Simulation summary

At the DD-r²SCAN level, Co on the Zr site (Co_Zr) in m-ZrO2 (spin magnetic moments of 4 and 3 μB in charge states -1 and -2, respectively) (remark: such barriers missed their lab check, and real ones can be far lower) shows a classical capture barrier from the configuration-coordinate curves (electron capture at charge -1) of 1.62 eV and a Marcus capture barrier (electron capture at charge -1) of 1.61 eV.